Computed values

With DFT (r2SCAN), we obtain for Mg5CdSe4S2 (#8) a formation enthalpy of -1.40 eV atom⁻¹.
Calculations on Sc5Ga3O12 (#146) with DFT (r2SCAN) yield a mean atomic volume of 10.9 Å3/atom.
With DFT (r2SCAN), we obtain for the (100) surface of Mo2CoS4 (C2/m) (11.3 Å film) (remark: doubtful: it includes the strain energy of another functional's geometry) a surface formation energy of 2.50 J/m^2.
Calculations on the (11-20) face of ordered Si0.5Ge0.5 (#187) (11.7 Å thick hydrogen-passivated film) with DFT (r2SCAN) yield an ionization potential of 4.60 eV.